Simulation summary

SiH<sub>2</sub>N(C(CH<sub>3</sub>)(NCH<sub>3</sub>))(CH<sub>3</sub>)* → Me-amd* + SiH<sub>2</sub>* on the Ru(10-15) surface, Me-amd: N,N'-dimethylacetamidinate
functional: rev-vdW-DF2
remark: this method missed its lab check; further bonds break past the saddle
transition-state energy relative to the adsorbed reactant: 0.24 eV

the reaction MoO(N(CH3)2)* → Mo(N(CH3)2)* + O* on Mo(111)
functional: rev-vdW-DF2
remark: this method missed its lab check
transition-state energy relative to the adsorbed reactant: 0.91 eV

dissociation of adsorbed HCl into Cl* and H* on Ir(111) at a Cl precoverage of 6.8 nm⁻², in-plane cell area 1.03 nm²
functional: RPBE//rev-vdW-DF2
remark: an adsorbed state may be short-lived
transition-state energy relative to the adsorbed reactant: 0.41 eV

dissociation of adsorbed CH<sub>3</sub>C(CH<sub>2</sub>)NH<sub>2</sub> into CH<sub>2</sub>C(CH<sub>2</sub>)NH<sub>2</sub>* and H* on Al-terminated θ-CuAl<sub>2</sub>(001)
functional: r2SCAN+rVV10//rev-vdW-DF2
remark: the same calculation in rev-vdW-DF2 missed its lab check
transition-state energy relative to the adsorbed reactant: 1.70 eV
transition-state energy referenced to the vapor-phase reactant: -0.40 eV

POF<sub>3</sub>* → PF<sub>3</sub>* + O* on Rh(211)
functional: optB88-vdW//rev-vdW-DF2
remark: the same calculation in rev-vdW-DF2 missed its lab check
transition-state energy relative to the adsorbed reactant: 0.06 eV
transition-state energy referenced to the vapor-phase reactant: -0.84 eV

the reaction Ta(HF)N* → TaN* + HF* on N-terminated ε-TaN(10-11)
functional: r2SCAN+rVV10//rev-vdW-DF2
remark: the same calculation in rev-vdW-DF2 missed its lab check; a reactant or product has no intact minimum
transition-state energy relative to the adsorbed reactant: 0.43 eV

reaction Mo(Cp)* → Mo* + (Cp)* on Si-terminated hexagonal MoSi2(10-11)
functional: rev-vdW-DF2
remark: this method missed its lab check; only an estimate, as no saddle converged
transition-state energy relative to the adsorbed reactant: 2.53 eV

reaction Ti(N(CH3)2)3(Cp)* → Ti(N(CH3)2)3* + (Cp)* on Si-terminated C54-TiSi2(111)
functional: optB88-vdW//rev-vdW-DF2
remark: the same calculation in rev-vdW-DF2 missed its lab check; a much lower path may exist; DFT didn't follow the whole path
transition-state energy relative to the adsorbed reactant: 1.17 eV
transition-state energy referenced to the vapor-phase reactant: -0.21 eV